DFT results

## AgAu$_{2}$Mg$_{4}$Rh(11$\bar{2}$0) in R$\bar{3}$m, 6.8 Å slab
DFT (PBEsol) results
remark: doubtful
density of states within about 0.2 eV of the Fermi level: 0.411 states/eV per atom

## BaInP in Pnma
DFT (PBEsol) results
lowest optical phonon at the zone centre (negative if imaginary): 50.95 cm⁻¹

## HfCu2 in P6/mmm, (10-11) surface, 15.6 Å film
HSE06 hybrid DFT results
remark: doubtful: it includes the strain energy of another functional's geometry
surface energy: 1.68 J/m²

## RhPt4 in I4/m
r2SCAN meta-GGA results
density of states within about 0.4 eV of the Fermi level: 1.546 states/eV per atom

## Ag$_{2}$Cl$_{6}$MnPb in R$\bar{3}$
HSE06 hybrid DFT results
shear modulus (Hill average): 8.11 GPa
Young's modulus (Hill average): 22.46 GPa
elastic constant C11: 50.61 GPa
elastic constant C12: 29.26 GPa
elastic constant C13: 25.75 GPa
elastic constant C33: 36.50 GPa

## Ge$_{2}$HfO$_{8}$Zr in Pm, Sb-for-Ge substitution (SbGe) (site 2 of 2), 1/8 substitution
r2SCAN+D3(BJ) results
computed widest gap near the Fermi level: 2.385 eV
computed gap between filled and empty levels: 0.000 eV

## Zr3RhPd2Al3 in P-62m
r2SCAN meta-GGA results
energy of formation: -0.84 eV per atom

## C$_{3}$N$_{4}$Ti$_{7}$ in R$\bar{3}$m
PET-OMAD-S (machine-learned potential) results
energy of formation: -1.57 eV per atom

## AgAuCuPd(110) in P4mm, 8.1 Å slab
DFT (PBEsol) results
remark: doubtful
density of states within about 0.2 eV of the Fermi level: 0.411 states/eV per atom

## F$_{8}$FeSb$_{2}$ in C2/m
HSE06 hybrid DFT results
computed band gap: 3.89 eV

## KO$_{2}$Y in P6$_{3}$/mmc, neutral missing K atom (VK), 32-atom supercell
DFT-LDA results
net spin moment of the cell: 0.998 μB
largest spin moment on one atom: 0.080 μB

## As$_{5}$GaIn$_{4}$(100) in I$\bar{4}$, 19.0 Å slab
r2SCAN meta-GGA results
surface energy: 0.90 J/m²

## chalcopyrite CuBSe2 in I-42d, Hf substituting for Cu, 1 in 8
DFT-LDA results
remark: doubtful: it includes the strain energy of another functional's geometry
substitution energy: 2.67 eV

## MnP-type PdSi in Pnma, Cd substituting for Pd, 1 in 16
r2SCAN meta-GGA results
substitution energy: 2.79 eV

## AgBa$_{2}$O$_{3}$ in Immm, Na-for-Ag substitution (NaAg), 1/5 substitution
r2SCAN meta-GGA results
substitution energy: -1.36 eV

## Al$_{2}$Hf$_{5}$N$_{3}$ in R$\bar{3}$m, neutral C in an interstitial position ($\mathrm{C_{i}}$), 40-atom simulation cell, with respect to the elemental phases
r2SCAN+SOC results
remark: doubtful: it includes the strain energy of another functional's geometry
defect formation energy: 0.73 eV

## HgK$_{4}$P$_{2}$(11$\bar{2}$0) in R$\bar{3}$m, 8.4 Å slab
PBE0@PBE results
ionization potential: 3.60 eV

## PuSb in Fm-3m, (001) surface, 12.3 Å film
HSE06 hybrid DFT results
work function: 4.20 eV

## TiNb in P4/mmm, (110) surface, 12.1 Å film
DFT (PBEsol) results
computed band gap: 0.00 eV

## Au$_{16}$Fe$_{2}$Ti$_{9}$ in Imm2, pair in the middle configuration
r2SCAN meta-GGA results
density of states within about 0.4 eV of the Fermi level: 0.428 states/eV per atom

## RbHg2F5 in Immm, neutral Hg vacancy, 32-atom cell, from the pure elements
HSE06 hybrid DFT results
remark: doubtful: it includes the strain energy of another functional's geometry
defect formation energy: 5.61 eV

## TiMnGaC in P-6m2
r2SCAN meta-GGA results
lattice constant a: 2.992 Å
lattice constant c: 12.73 Å

## HfPd2Sn, (110) film, about 9 Å thick, with Mg for the outermost Hf
r2SCAN meta-GGA results
density of states within about 0.2 eV of the Fermi level: 0.511 states/eV per atom

## PbCd5S3Se3 in Cm, neutral Li interstitial, 36-atom cell
DD-r2SCANH results
remark: doubtful: the k-mesh, or the interpolation on it, may be too coarse
computed widest gap near the Fermi level: 1.522 eV
net spin moment of the cell: 1 μB
largest spin moment on one atom: 0.036 μB